[r²SCAN] InGaZnO4 (amorphous), O atom (bonded to 1 Ga and 3 Zn; 1.80 Å from the defect) at interstitial H (charge -1; as a hydroxyl; nearest metals Zn at 2.3 Å, Ga at 2.4 Å, Zn at 2.6 Å, Ga at 2.7 Å and Zn at 2.7 Å) (remark: not checked against measurements; a learned potential made the glass; the structure isn't a minimum in HSE06; it may ionize in a larger cell; metals trap two of the electrons, and in HSE06 such forms are almost never as stable as charge +1; includes a lasting rearrangement of the glass; without the cell's charged background, about 0.2 eV higher per unit of positive charge; with the core hole its sign may differ): ΔE_B(O 1s, initial state) with respect to the pristine-film O average = 0.33 eV, initial-state contribution to the O 1s binding energy shift, referenced to the same atom with no defect present = 0.16 eV